Simulation summary

Hf3Ge(110) on a rhombohedral LaAlO3(10-14) substrate | r2SCAN+rVV10 with HSE06 band edges (remark: this method failed a lab check: a barrier's change between two metals on one substrate) | electron barrier: 0.88 eV | hole barrier: 4.36 eV
Cr5B3(001) on a WO3(001) substrate | r2SCAN+rVV10 with HSE06 band edges (remark: this method failed a lab check: a barrier's change between two metals on one substrate) | electron barrier: -1.11 eV | hole barrier: 2.78 eV
Sb2Se3(100)/SnO2(100) | r2SCAN+rVV10 | work of separation: 0.33 J/m² | shortest distance across: 2.27 Å | interface dipole: -1.04 eV
monolayer Bi2Te3 supported on Bi(0001) | r2SCAN+rVV10 | unrelaxed work of separation: 0.433 J/m² | spacing: 2.626 Å | work function of the contact: 3.935 eV | change of vacuum level on adding the sheet: 0.326 eV
I4/mcm W5Si3(100) on Pmc21 AlGaN2(010) [wurtzite (10-10)] | r2SCAN+rVV10 with HSE06 band edges (remark: this method failed a lab check: a barrier's change between two metals on one substrate) | electron barrier: 1.69 eV | hole barrier: 2.70 eV
tetragonal ZrO2(001)/Sc4C3(100) | r2SCAN+rVV10 | work of separation: 1.84 J/m² | shortest distance across: 2.00 Å | interface dipole: 1.29 eV
monolayer InSe supported on NiAl(110) | r2SCAN+rVV10 with HSE06 band edges (remark: this method failed a lab check: a barrier's change between two contacts, against spectra) | electron barrier: 0.491 eV | hole barrier: 1.921 eV
YSi/diamond(110) stack | r2SCAN with HSE06 band edges (remark: this method failed its lab check) | electron barrier: 4.11 eV | hole barrier: 1.19 eV